According to WC, Sn substituting for Ta in TaVO5 [Pnma] (1 in 4) (remark: doubtful: the moment doesn't fit the electron count, so bands are partly filled on this k-mesh) has a theoretical largest spacing between adjacent energy levels near the Fermi level of 2.160 eV and a theoretical energy separation between the highest filled and lowest empty states of 0.000 eV. At the LDA level, the zinc titanium molybdenum oxide ZnTiMoO$_{6}$ [#8] shows an a-axis length of 9.483 Å, a unit-cell parameter b of 3.670 Å, a lattice parameter c of 6.358 Å, a density of 5.008 g/cc, a mean nearest-neighbour distance of 1.811 Å and a lattice angle β of the conventional cell of 113.9 degrees. At the GGA-PBE level, the Ru-Fe-Ni compound RuFe$_{2}$Ni [#123] shows a D(E) averaged from about 0.2 eV below to about 0.2 eV above E$_{F}$ of 1.669 states/eV per atom, an average Fermi velocity of 1.863 10⁵ m/s, a degree of spin polarisation around E$_{F}$ of -24.56 %, a G$_{VRH}$ of 44.57 GPa, a modulus of elasticity (Hill average) of 121.5 GPa and an elastic stiffness c11 of 202.3 GPa. According to PBE+D3, the (10$\bar{1}$0) face of magnesium zinc oxide MgZn$_{5}$O$_{6}$ [#157] (14.6 Å slab) (remark: doubtful: it includes the strain energy of another functional's geometry) has a surface formation energy of 1.28 J m⁻². At the GGA-PBEsol level, the Ni-Al compound Ni$_{3}$Al$_{5}$ [#123] shows a ΔH$_{f}$ of -0.44 eV atom⁻¹. According to r²SCAN, Hg substituting for Al in Ga3AlAs3Sb [Amm2] (1 in 4) has an a-axis length of 4.065 Å, a unit-cell parameter b of 8.236 Å, a lattice parameter c of 11.72 Å, an average distance from the dopant site to its 4 nearest neighbors of 2.641 Å and a ΔV$_{atom}$/V$_{atom}$ of 1.060 %. According to r²SCAN, a neutral I-site vacancy in CsTlClI [#99] (32-atom simulation cell, with respect to the elemental phases) (remark: doubtful: it includes the strain energy of another functional's geometry) has a ΔE$_{f}$ of 3.08 eV. According to r²SCAN, InGaN2 [R3m] has an a-axis length of 3.360 Å and a lattice parameter c of 16.58 Å. At the GGA-PBE level, a (11$\bar{2}$0) surface slab of As (approximately 10 Å thick) shows a theoretical bandgap energy of 0.00 eV. According to r2SCAN+D4, the (001) surface of cubic Na3SbSe4 [I-43m] (7.4 Å film) (remark: doubtful: it includes the strain energy of another functional's geometry) has a surface formation energy of 0.28 J m⁻². According to GGA-PBEsol, the titanium nickel silicide TiNiSi$_{2}$ [#31] has a D(E) averaged from about 0.2 eV below to about 0.2 eV above E$_{F}$ of 0.369 states/eV per atom. At the rev-vdW-DF2 level, the (11$\bar{2}$0) Cd$_{2}$SSe surface [#160] (4.2 Å slab) shows an ionization potential (IP) of 5.96 eV.